crystal & system & theory & remark & segregation energy from substitutional solution in the MoSi$_{2}$ bulk (negative when the solute is bound) [eV] \\
\hline
Ag replacing Si at the (112)[1$\bar{1}$0] STGB in C11b MoSi$_{2}$ & substituting for Si on the boundary plane, one solute atom per 0.82 nm² & DFT-r2SCAN & not checked against measurements; the solute relaxes over 1 Å off that site & -0.91 \\